Q: What does B3LYP-D4/C-PCM with 12 explicit outer waters give for [Ga(H2O)6]³⁺(aq) (octahedral coordination, spin singlet)?
A: The average Ga–Ow bond distance is 2.000 angstrom, the average number of HBs donated to the outer solvating waters is 12 and the mean number of hydrogen bonds donated to the solute by outer-shell water molecules is 1.3.